Calculated properties

## In16PbS16Se7 (Cmm2), (110) face
r2SCAN meta-GGA results
surface energy: 0.36 J/m²

## Ge3O12Te2 (R-3), (01-12) face
r2SCAN meta-GGA results
surface energy: 1.04 J/m²

## Ir3ScTi2 (C2/m), (001) face
GGA-PBEsol results
surface energy: 2.05 J/m²

## CsO4RbSc2 (Pc), (010) face
r2SCAN+rVV10 results
surface energy: 0.81 J/m²

## Al3P2Sb (Cmc21), (110) face
r2SCAN+rVV10 results
surface energy: 0.87 J/m²

## Gd3HK3NO5 (C2/m), (111) face
r2SCAN meta-GGA results
remark: may be polar
surface energy: 0.62 J/m²

## CsP2RbSn2 (Pmc21), (010) face
r2SCAN meta-GGA results
surface energy: 0.29 J/m²

## Al2O6W (Pnma), (111) face
r2SCAN meta-GGA results
surface energy: 1.18 J/m²

## Ge4PtRh3 (Pm), (10-1) face
r2SCAN meta-GGA results
surface energy: 1.62 J/m²

## Ac2B15 (R-3m), (10-11) face
r2SCAN meta-GGA results
surface energy: 2.01 J/m²

## Ca2O7SrTi2 (Cmc21), (100) face
r2SCAN meta-GGA results
surface energy: 0.96 J/m²

## Y5Rh4 (Pnma), (121) surface
r2SCAN meta-GGA results
surface energy: 1.26 J/m²

## Cd3HgS4 (P-43m), (110) face
r2SCAN+rVV10 results
surface energy: 0.53 J/m²

## Al5Hf2Ir5Os5Ti2Zr (P4mm), (111) face
r2SCAN meta-GGA results
surface energy: 2.48 J/m²

## AlTe3 (Ibam), (110) face
r2SCAN+D4 results
remark: perhaps lowered by a distortion
surface energy: 0.15 J/m²

## BFHO4V (P-1), (1-10) face
r2SCAN+U+rVV10 results
surface energy: 0.24 J/m²

## La5O36Sb6Ti6Y (C2), (011) face
r2SCAN meta-GGA results
surface energy: 0.99 J/m²

## AuCu4Sc (F-43m), (110) face
r2SCAN meta-GGA results
surface energy: 1.70 J/m²

## Ca5O8Sc2 (C2/m), (221) face
r2SCAN meta-GGA results
surface energy: 0.78 J/m²

## NaYS2 (R-3m), (0001) surface
r2SCAN+rVV10 results
surface energy: 0.68 J/m²

## Ca7O10Sc2 (P-1), (103) face
r2SCAN meta-GGA results
surface energy: 0.75 J/m²

## NTa2Zr (P4/nmm), (110) face
r2SCAN meta-GGA results
surface energy: 2.22 J/m²

## N10Na2Zr7 (P21/m), (10-1) face
r2SCAN meta-GGA results
surface energy: 1.12 J/m²

## Cu24Li5PtZr6 (P-4m2), (110) face
GGA-PBEsol results
surface energy: 1.65 J/m²

## CoMn (Pm-3m), (210) face
r2SCAN meta-GGA results
surface energy: 2.39 J/m²

## Cr4Mo4Re4Si23 (C2), (261) face, without spin polarization
r2SCAN meta-GGA results
remark: may be polar
surface energy: 2.11 J/m²

## InHf4S8 (R-3m), (0001) surface
r2SCAN meta-GGA results
surface energy: 0.06 J/m²

## CdN6Sb2Zn3 (P21), (001) face
r2SCAN+rVV10 results
surface energy: 1.30 J/m²

## HHf2N5Zr2 (C2), (103) face
GGA-PBEsol results
surface energy: 1.45 J/m²

## Br2Cs4PdTe2 (Cmmm), (110) face, differently terminated
r2SCAN+rVV10 results
remark: may be polar
surface energy: 0.37 J/m²

## Zr3Hg2N2 (R-3m), (0001) surface
r2SCAN meta-GGA results
surface energy: 0.81 J/m²

## C7W8 (P-6m2), (30-31) face
r2SCAN meta-GGA results
surface energy: 3.47 J/m²